DFT results

## Mo1 P3 Ta1 V1 in #8
PBEsol results
bulk modulus K: 211 GPa

## Cu3 Ir1 in #25
HSE06 results
calculated bandgap: 0.00 eV

## Be1 Se2 Zn1 in #8
r2SCAN results
volume per atom: 19.8 A^3/atom

## ordered Sn0.5Si0.5Pb3 in #156
optB88-vdW results
ΔEf: 0.28 eV/atom

## Al1 In1 P1 Sb1 in #160, -2.4% biaxial strain in the (0001) plane
r2SCAN results
lattice strain perpendicular to the (0001) planes: 1.286 %

## C2 N3 Zr5 in #187
r2SCAN results
D(E) averaged from about 0.2 eV below to about 0.2 eV above EF: 0.437 states/eV per atom

## Cs1 I4 K2 Rb1 in #10
DSH results
calculated smallest valence-to-conduction band gap at the same k-point: 6.557 eV

## WHfMoO6 in P312
rMS-RPBEl results
net magnetic moment μ: 0.22 Bohr magnetons per atom